## Sc2Ti2ReIn (P4/mmm)
PBEsol results
bulk modulus K: 103 GPa

## CsTiWO4(AsO4) (No. 143)
r²SCAN results
net spin moment: 0.0 Bohr magnetons per atom

## BeAl2O4 (R-3), temperature: 300
Boltzmann equation in r2SCAN results
average κ_L at 300 K (BTE, r2SCAN): 36.74 W/m-K
minimum principal component of κ_ph(300 K) from the BTE at the r²SCAN level: 30.20 W/m-K
lattice thermal conductivity anisotropy ratio κ_max/κ_min at 300 K (BTE, r2SCAN): 1.65
average phonon broadening relative to mode frequency at 300 K from the BTE with the r2SCAN functional: 0.40 %
wave-like tunneling fraction of the lattice thermal conductivity at 300 K from the Boltzmann transport equation with r2SCAN: 2.64 %
experiment: BeAl2O4 (alexandrite, Pnma): thermal conductivity 0.23 W/(cm K), or 23 W/(m K) (300 K)

## In2TeS4 (No. 87)
r2SCAN+rVV10 results
ρ_calc: 4.51 g/cm3
E_hull (compound itself excluded from the hull): 48 meV/atom
crystal binding energy relative to isolated atoms: 3.38 eV per atom

## Ti2Fe2Ir2ZnSi (No. 115)
r²SCAN results
net spin moment: 0.0 Bohr magnetons per atom

## LaSc3Te6 (No. 12), temperature: 900, bands: hse06, carriers: electrons, doping: 19
phonons at Γ and the response to a field (r2SCAN) results
ε_s (AMSET input): 19.3
effective POP energy: 23 meV

## Ra3GaN3 (No. 63)
r²SCAN results
net spin moment: 0.0 Bohr magnetons per atom

## Er7In9O24 (No. 148)
HSE06 results
remark: 4f levels left out
calculated direct band gap: 3.59 eV
calculated electronic band gap E_g with SOC included: 3.52 eV

## Dy2GeSe (No. 15)
r²SCAN results
electrical resistivity due to phonon scattering at 300 K in the direction of highest conductivity, calculated with r²SCAN: 31.32 μΩ·cm

## CuNOF4 (No. 9)
the Bethe-Salpeter equation for an X-ray absorption spectrum (on r2SCAN's bands) results
σ_abs at the first O K-edge XAS peak (BSE): 9.73 Mb

## Li2ZnBr4 (Pnma)
r2SCAN+rVV10 results
ΔH_f: -1.4 eV per atom

## Ca2ScIn2GaO8 (No. 11)
HSE06 results
calculated energy gap: 4.3 eV

## Sn2TeSe (No. 26), temperature: 900, bands: hse06, carriers: electrons, doping: 19
phonons at Γ and the response to a field (r2SCAN+rVV10) results
ε_s (AMSET input): 38.0
effective POP energy: 16 meV

## dolomite-type BaTi(BO3)2
MPB, on r2SCAN with the gap of HSE06 results
shortest wavelength with anomalous dispersion in a waveguide: 714 nm

## NaLi2Zr3Se4S2 (No. 70)
r2SCAN, for the best-conducting or the mean polarisation results
remark: above a zero of ε1 at 1.59 eV that is too damped to count
lowest plasmon resonance energy (max-conductivity or avg. polarization): 18.72 eV

## (11-20) Te7S surface (No. 154)
r2SCAN+rVV10 results
specific surface energy: 0.2 J m-2